Simulation summary

crystal & symmetry & case & method & remark & result \\
\hline
polar orthorhombic (Pca21) Hf$_{0.5}$Zr$_{0.5}$O$_2$ with Al on 3.12% of the cation sites and Ta on 3.12% of the cation sites & - & stress-free, one quasi-random Hf15Zr15AlTaO64 cell, uniform polarization reversal with the polar and spacer layers swapping roles & HSE06 on r²SCAN+rVV10 geometries & another path to the same state is lower & calculated band gap (at the transition state) 5.75 eV \\
monoclinic HfO$_2$ & P2$_1$/c, #14 & H interstitial adjacent to a substitutional C impurity at the O site (H$_{i}$–C$_{O}$), on the O site with 3 Hf neighbours at a mean 2.08 Å, net spin 0 μB at charge +3 and 1 μB at charge +2, in a metastable form at charge +2 & HISS & it has rearranged away from the named sites; one charge is never the lowest (negative U); this method missed its lab check & (3+/2+) CTL above the VBM 5.28 eV; (3+/2+) CTL below the CBM 1.30 eV \\
bare Cu(111) & - & reaction [C6H6N]* + Hf(OtBu)4 → OtBu* + [C6H6N]Hf(OtBu)3 (Hf(OtBu)4 = tetrakis(tert-butoxo)hafnium) at a full inhibitor layer of aniline (bound by aniline → C6H6N* + ½ H2; 5.4 per nm²), less one molecule per cell,, 1.48 nm² cell, gas at 10 Pa & transition-state theory on rev-vdW-DF2//r²SCAN+rVV10 & not checked against measurements; a higher saddle may lie on the way; a surface atom is drawn up, over an unknown barrier; an inhibitor lifts off the surface, over an unknown barrier; an unconfirmed saddle; with estimated vibrations & log10 of the net turnover frequency in s⁻¹ at 150 °C, neglecting competing reactions -28.1; log10 of the net turnover frequency in s⁻¹ at 250 °C, neglecting competing reactions -23.6; log10 of the net turnover frequency in s⁻¹ at 350 °C, neglecting competing reactions -20.5 \\
short-circuited Re(0001)/wurtzite AlN(0001)/Re(0001) capacitor & - & 8 cation planes thick, hcp Re strained to fit the film, abrupt single-domain model, at the interface that the polarization points away from & r²SCAN+rVV10 & not checked against measurements & interface distance d from the film's terminal cations to the electrode's first atomic layer 2.67 angstrom; buckling of the first electrode layer 0.36 angstrom; Bader charge per unit area of the electrode half nearer the interface 3.50 e/nm²; average atoms-in-molecules (AIM) charge q(N) of the film's outermost nitrogen -2.12 e; maximum vertical offset Δz of the film's N from its outermost cations (positive toward the electrode) 0.65 angstrom \\
an isolated pair of neutral F and Hg atoms & - & lowest electronic state found, relative to the separate atoms & scalar-relativistic r²SCAN & not checked against measurements & interatomic potential energy U(r) at r = 2 Å -1.676 eV \\
gaseous SiCpCl3⁺ & - & doublet, cation of: trichloro(cyclopentadienyl)silane & ωB97X-D3(BJ) & - & shortest center-to-ligand Si-C distance 1.932 angstrom; longest Si(center)–C(ligand) distance 3.667 angstrom; Si–Cl distance (center to ligand) 2.002 angstrom; smallest angle between two Si–Cl bonds at the same Si atom 112 degrees; widest angle at silicon between two Si–Cl bonds 113 degrees; θ$_{min}$(Cl–Si–Cp) 84 degrees \\
C$_2$H$_5$* dissociation to C$_2$H$_4$* + H* on Si-terminated PtSi(011) (cell axes ordered b < a < c) & - & - & r²SCAN+rVV10//rev-vdW-DF2 & the same calculation in rev-vdW-DF2 missed its lab check & forward activation barrier from the adsorbed reactant 1.63 eV \\
methylated a-SiO$_2$ representing SiOCH, with surface densities of 2.8 nm⁻² for Si-CH$_3$ and 1.4 nm⁻² for OH & - & reaction Si(nBu)(OH)3 → C4H11O3Si* + H* (by O-H scission, opening one of the surface's Si-O bonds; Si(nBu)(OH)3 = butyltrihydroxysilane), 1.45 nm² cell & rev-vdW-DF2//r²SCAN+rVV10 & r2SCAN+rVV10 missed its lab check on barriers; one patch of a glass that a learned potential made; the slab may have a lower form & activation energy E$_a$ referenced to the adsorbed state 0.99 eV; energy of the transition state with respect to the separated reactants -0.07 eV \\